{"formula": "tetragonal SnO2 (P42/mnm) with 4.17% of the Sn atoms replaced by Ta (1.1×10²¹ cm⁻³)", "case": "neutral dopants arranged periodically, fixed undoped r2SCAN cell, without spin-orbit interaction", "xc": "r2SCAN", "remark": "not checked against measurements", "mean energy of the lowest Ta d level in the conduction band (above the valence band edge) [eV]": 3.43, "bottom of the lowest Ta d level in the conduction band (above the valence band edge) [eV]": 3.36, "top of the lowest Ta d level in the conduction band (above the valence band edge) [eV]": 3.58, "filling of the lowest Ta d level in the conduction band [%]": 0.0, "share on Ta of the lowest Ta d level in the conduction band [%]": 60}
{"formula": "the gas-phase dissociative ionization e⁻ + Ir(MeCp)(C2H4)2 → Ir(MeCp)(C2H4)⁺ + C2H4 + 2 e⁻", "xc": "B2GP-PLYP-D3(BJ)//ωB97X-D3(BJ)", "remark": "not checked against measurements", "minimum energy thermochemically required for the reaction at 0 K [eV]": 8.94}
{"formula": "elementary step CNC(CH3)NC* + O* → CNC(CH2)NC* + OH* on Co(0001)", "xc": "optB88-vdW//rev-vdW-DF2", "remark": "not checked against measurements", "reaction energy E_rxn, non-interacting separate adsorbates [eV]": 0.93}
{"formula": "initially clean Ge(100)-p(2×2) with buckled dimers after adsorption of 7.8 Br atoms per nm²", "case": "1.28 nm² surface cell", "xc": "r²SCAN+rVV10", "remark": "a rebuilt layer, which a real surface needn't reach; from a provisional projection", "mean ICOHP per Br–Ge bond, added Br with 1 Ge neighbours [eV]": -5.72, "avg. Br-Ge bond order from ICOBI, added Br on 1 Ge": 0.91}
{"formula": "initially bare a-InGaZnO4 with 12.0 HF adsorbed per nm²", "case": "1.16 nm² surface cell", "xc": "r²SCAN+rVV10", "remark": "a rebuilt layer, which a real surface needn't reach; one patch of a glass that a learned potential made", "mean net atomic charge (Bader) before modification, surface O that gains 1 added H neighbors [e]": -1.26, "q_O from Bader analysis, averaged over surface O with 1 bonded added H, after modification [e]": -1.28, "mean length of the intact back bonds to Ga, In, Zn before the modification (surface O bonded to 1 H of the added atoms) [Å]": 1.942, "mean length of the intact back bonds to Ga, In, Zn after the modification (surface O bonded to 1 H of the added atoms) [Å]": 2.057}
{"formula": "low quartz (silicon dioxide)", "case": "Mg substituting for Si (Mg_Si), charge state -1, total spin 1/2, approximate point group C1", "xc": "PBEsol on HSE06 geometries", "remark": "HSE06, which gave the structure, may spread the hole too far", "total net spin on magnesium atoms [electrons]": -0.01, "total net spin on oxygen atoms [electrons]": 1.00, "total net spin on silicon atoms [electrons]": 0.00}
{"formula": "amorphous In-Ga-Zn oxide (In:Ga:Zn = 2:1:3)", "case": "O atom (bonded to 2 In, 1 Ga and 1 Zn; 3.91 Å from the defect) at an O vacancy holding one H (charge -1; as H on metal; the missing O was bonded to 1 In, 1 Ga and 2 Zn; nearest metals In at 1.9 Å, Ga at 1.9 Å, Zn at 2.4 Å, Zn at 2.4 Å and Zn at 3.4 Å)", "xc": "r2SCAN", "remark": "such values missed their lab check; a learned potential made the glass; it may ionize in a larger cell; metals trap two of the electrons, and in HSE06 such forms are almost never as stable as charge +1", "nuclear quadrupole coupling constant C_Q of ¹⁷O [MHz]": 1.40, "asymmetry parameter of the nuclear quadrupole interaction": 0.56}
{"formula": "gas-phase reaction SnH3(SMe) → SnH2 + MeSH", "xc": "r²SCAN-D4//PBE0-D3(BJ)", "remark": "not checked against measurements", "ΔrH(298 K) [kJ mol⁻¹]": 137.0}
{"formula": "hydroxylated (0001) surface of wurtzite-type ZnO, bearing 5.6 bridging OH groups per square nanometre", "case": "reaction O-H* + MoO2Cl2 → O-MoO2Cl* + HCl (first ligand exchange), 1.08 nm² surface cell", "xc": "rev-vdW-DF2//r²SCAN+rVV10", "remark": "not checked against measurements; a more strongly bound state lies off this path; other bonds change too; the polar slab has an unscreened field", "ΔE_ads before reaction (negative if bound) [eV]": -2.70}
{"formula": "Al,F-codoped polar orthorhombic Hf0.5Zr0.5O2 (Pca2₁) with Al on 3.12% of cation sites and F on 1.56% of anion sites", "case": "stress-free cell, one SQS of composition Zr16Hf15AlO63F, uniform +P to -P reversal, polar ↔ spacer layers", "xc": "PBEsol", "remark": "not checked against measurements; another path to the same state is lower", "polarization switching barrier [meV per formula unit]": 85.3}
{"formula": "OH/4H-SiC(0001) (one adsorbate on each top Si) after OH → F substitution at 1.0 nm⁻²", "case": "0.98 nm² surface cell", "xc": "r²SCAN+rVV10", "remark": "on the hexagonally stacked one of this polytype's two terraces; the starting surface has a lower form", "mean net atomic charge (Bader) before modification, surface Si that gains 1 added F neighbors [e]": 3.02, "q_Si from Bader analysis, averaged over surface Si with 1 bonded added F, after modification [e]": 3.04, "average backbond length to C before the modification for surface Si bound to 1 of the added F (intact backbonds only) [Å]": 1.877, "average backbond length to C after the modification for surface Si bound to 1 of the added F (intact backbonds only) [Å]": 1.866}
{"formula": "isolated slab with 8 metal-atom layers built from bulk ferroelectric Pca21 HfO2 in the (011) orientation", "case": "c-axis polarization, NH-for-O substitution on both sides of the slab (3 per side, cell area 37 Å²)", "xc": "r²SCAN+rVV10", "remark": "not checked against measurements; sensitive to the arrangement of H; the k-mesh can miss a band edge", "E_vac − E_CBM(bulk) at the positive polar face [eV]": -0.10, "electron affinity of the P− face measured from the bulk EC [eV]": 1.22}
{"formula": "clean anatase TiO2(101) surface", "case": "ordered monolayer of the amine C4H11N (R-NH2 → RNH2*, R = butyl)", "xc": "optB88-vdW on rev-vdW-DF2 geometries", "remark": "this kind of calculation missed its lab check", "grafting density σ with minimum energy per molecule (σ = 2.58, 3.45 or 5.17) [molecules/nm²]": 2.58}
{"formula": "reaction Me-amd* → CH3NC(CH3)NCH2* + H* on Ru/Si-terminated CsCl-type RuSi(110)", "case": "Me-amd: N,N'-dimethylacetamidinate", "xc": "r²SCAN+rVV10//rev-vdW-DF2", "remark": "not checked against measurements", "reaction energy E_rxn, non-interacting separate adsorbates [eV]": 0.54}
{"formula": "SiHF(a) → SiF(a) + H(a) on the Ir(111) facet", "xc": "rev-vdW-DF2", "remark": "the saddle is mainly another motion than the bond's breaking", "d(Si–H) at the transition state for the bond being cleaved [Å]": 1.52, "transition-state imaginary-mode wavenumber with immobile slab atoms, sign dropped [1/cm]": 105, "net Bader charge on the adsorbate in the activated complex [e]": 0.82, "ZPE(TS) − ZPE(reactant state) [eV]": -0.02}
{"formula": "oxidative attack of peracetic acid on the Si–Ge bond of Si(OH)3–GeH3 (a cluster mimicking SiGe) in aqueous medium", "case": "multistep oxidation in 1 M etchant with 3 extra explicit solvent waters", "xc": "r²SCAN-D4/SMD//B3LYP-D4", "remark": "this method missed its lab check", "ΔGRC relative to isolated reactants (T = 25 °C) [kJ mol⁻¹]": 15.9, "Gibbs energy of activation for TS1 measured from the separated reactants (Si-O formation and H transfer, 25 °C) [kJ mol⁻¹]": 70.3, "ΔG of the first intermediate (adduct) vs. separated reactants at 25 °C [kJ mol⁻¹]": 50.0, "ΔG(IM2) relative to isolated reactants (adduct, T = 25 °C) [kJ mol⁻¹]": 36.7, "Gibbs energy of the third transition state relative to the separated reactants (Ge-O forms, Si-Ge breaks, O-O breaks and H transfer, 25 °C) [kJ/mol]": 31.2, "ΔG(separated reactants → product complex) at 25 °C [kJ mol⁻¹]": -456.0}